Computed values

According to optB88-vdW//rev-vdW-DF2, an adlayer of atomic H on Al/Cu-terminated η2-CuAl(001) (axes b < c < a) (periodic surface cell of 1.23 square nanometres) (remark: not checked against measurements; the surface itself rearranges) has an average formation energy per adsorbate at a coverage of 12.2 nm⁻², relative to gas-phase H2 of -0.02 eV, an average formation energy per adsorbate at a coverage of 14.6 nm⁻², relative to gas-phase H2 of -0.03 eV, an average formation energy per adsorbate at a coverage of 16.2 nm⁻², relative to gas-phase H2 of -0.01 eV and an average formation energy per adsorbate at a coverage of 20.3 nm⁻², relative to gas-phase H2 of 0.04 eV.